First-principles data

Crystal  Case  Theory  Remark  Binding energy (bound if positive) versus interstitial H at a depth of 5.1 Å in GaN, Fermi energy at the CBM of GaN [eV]
Ge on Ga's site with added H near the interface of Al2O3 on GaN(0001)  3.5 Å into the GaN from interface 1, the Ga face, (0001), of GaN against Al2O3  HSE06  one site in one model; not checked against measurements  0.76